BaPbTiSnO6 (Imm2) | GGA-PBE | mean Ba–neighbor distance (4 nearest neighbors) 2.752 Å